PET-OMat-S+D3(BJ) (machine-learned potential) predicts that CsReN2F2 [C2/c] (+2% uniaxial strain along [100], other dimensions held) has a strain energy per atom of 1.172 meV per atom and an applied uniaxial stress (σ > 0 for tension) of 0.926 GPa.

PBE predicts that a 2D form of Re₂S₅SeTa (ΔL/L_0 = +2.4% along the in-plane direction orthogonal to a shortest lattice vector, other dimensions clamped) has a strain energy per atom of 5.340 meV per atom and a 2D uniaxial stress σ (positive in tension) of 2.362 N/m.